DFT results

According to r2SCAN, the (112) surface plane of zinc gallium zirconium nitride (ZnGa2ZrN4) (space group I-42m) (remark: may be polar) has a surface energy of 2.06 J/m².
According to r2SCAN+rVV10, the (21-30) surface plane of barium phosphide (Ba3P) (space group P63/mcm) has a surface energy of 0.29 J/m².
At the r2SCAN+rVV10 level, the (100) surface plane of cesium thallium indium arsenide (Cs2TlInAs2) (space group Ibam) shows a surface energy of 0.31 J/m².
According to r2SCAN+rVV10, the (001) surface plane of mercury cadmium telluride (HgCdTe2) (space group P-4m2) (remark: may be polar) has a surface energy of 1.05 J/m².
According to r2SCAN, the (011) surface plane of calcium fluoride (CaF2) (space group Pnma) has a surface energy of 0.66 J/m². Measurements on CaF2 (Fm-3m) find a surface energy of 0.45 J/m² (298 K).
At the r2SCAN level, the (001) surface plane of Ca-Pr-Zn compound Ca3Pr5Zn4 (space group P4/mmm) shows a surface energy of 0.51 J/m².
According to r2SCAN, the (112) surface plane of platinum aluminum silicide (Pt2AlSi3) (space group P-4m2) has a surface energy of 1.38 J/m².
At the PBEsol level, the (001) surface plane of Na3C6S (space group P21/m) shows a surface energy of 0.24 J/m².
At the r2SCAN+rVV10 level, the (201) surface plane of Ca4(O2)F6 (space group Cmmm) (remark: may be polar) shows a surface energy of 0.73 J/m².
At the r2SCAN level, the (001) surface plane of ZnSi3P2 (space group Cmc21) (remark: may be polar) shows a surface energy of 0.81 J/m².
At the r2SCAN+rVV10 level, the (10-1) surface plane of GeSb2Te4 (space group C2/m) shows a surface energy of 0.29 J/m².
At the r2SCAN+rVV10 level, the (111) surface plane of cadmium aluminum telluride (CdAl2Te4) (space group Pmm2) (alternative slab cut) shows a surface energy of 0.46 J/m².
According to r2SCAN, the (112) surface plane of calcium lanthanum selenide (CaLa2Se4) (space group I-42d) has a surface energy of 0.60 J/m².
At the r2SCAN level, the (113) surface of MgCoIn (space group P42/mmc) (remark: perhaps lowered by a distortion) shows a surface energy of 1.19 J/m².
According to r2SCAN, the (211) surface plane of holmium nickel carbide (HoNiC2) (space group Amm2) (without spin polarization) has a surface energy of 1.83 J/m².
At the r2SCAN+rVV10 level, the (100) surface of Li4CuAgSb2 (space group Pmma) shows a surface energy of 0.47 J/m².
At the r2SCAN level, the (110) surface plane of Mn-Co compound MnCo7 (space group Im-3m) shows a surface energy of 2.42 J/m².
At the r2SCAN level, the (211) surface plane of lutetium nickel oxide (LuNi7O12) (space group Im-3) shows a surface energy of 1.54 J/m².
At the r2SCAN level, the (101) surface plane of palladium indium arsenide (Pd5InAs) (space group P4/mmm) shows a surface energy of 1.37 J/m².
According to r2SCAN, the (110) surface plane of Mg4B6O12S (space group I-43m) (remark: may be polar) has a surface energy of 1.74 J/m².
At the r2SCAN level, the (11-20) surface plane of CaY4ReIr2AlH24 (space group R3m) shows a surface energy of 0.70 J/m².
According to r2SCAN, the (01-15) surface of Sc2MgIr2Sb2 (space group R-3m) has a surface energy of 1.02 J/m².
At the r2SCAN level, the (11-22) surface of PbCu3Ti2O7 (space group P63/mcm) shows a surface energy of 0.19 J/m².
According to r2SCAN, the (20-21) surface of Mo2GeAs (space group P-6m2) has a surface energy of 1.66 J/m².